Computed values

double perovskite InSr2SbO6
functional: r²SCAN
formation energy from the elements: -2.42 eV/atom

EuLa2O2 (I4/mmm)
functional: r²SCAN
average volume per atom: 30.8 A^3/atom

Zn4GeTe5 (P3m1)
functional: r2SCAN+rVV10
formation energy from the elements: -0.42 eV/atom

VTl3O4 (Imm2)
functional: HSE
theoretical VBM–CBM gap: 3.16 eV

Ra2S (P-3m1)
functional: r2SCAN+D4
average volume per atom: 49.3 A^3/atom

La2NI2 (R-3m)
functional: r2SCAN+rVV10
D_calc: 6.12 g/cm3
E_compound − E_competing phases: 156 meV/atom
cohesive energy E_c: 4.83 eV/atom
Fermi-level density of states: 0.41 per eV per atom

Nb2LiO4H (R-3m)
functional: r²SCAN
average surface energy of the equilibrium crystal shape: 1.06 J m⁻²
area fraction of the dominant facet family in the Wulff shape: 57 %
flatness of the Wulff construction: 2.53
degree of elongation of the equilibrium particle shape: 1
nanoparticle formation energy (size 5 nm): -2.226 eV/atom

Sn3Be2Se3S3Cl4 (P-1)
functional: DD-r2SCANH with spin-orbit coupling
DD-r²SCANH direct–fundamental gap difference E_g,dir − E_g: 0.13 eV

Os2Rb2O9 (C2/m)
functional: r²SCAN
D_calc: 5.06 g/cm3
E_compound − E_competing phases: 4 meV/atom
cohesive energy E_c: 4.60 eV/atom

Zr19Te20 (Pm), (10-1) surface
functional: r²SCAN
surface energy σ: 1.04 J m⁻²

Cu7Pt5Co15Ge (P-3m1)
functional: r²SCAN
remark: the magnetic order is undecided
largest site-resolved magnetic moment: 2.05 Bohr magnetons
magnetization: 1.04 T
spin polarization ratio at the Fermi energy (absolute value): 36 %
energy advantage of parallel spin alignment over the best alternative arrangement: 0.0 meV per magnetic atom

Ti14C13Bi (R3m)
functional: GGA-PBEsol
formation energy from the elements: -0.85 eV/atom

CuCaN (P4_2/mmc)
functional: HSE
theoretical E_g (direct): 1.43 eV

Cr11Ga2S16 (C2/m)
functional: r²SCAN
average volume per atom: 17.9 A^3/atom

ordered ZnSe0.25S0.75 (P-43m)
functional: G0W0 with spin-orbit coupling
theoretical VBM–CBM gap: 3.30 eV

Hf2ON2 (Ibca)
functional: r²SCAN
incompressibility: 230 GPa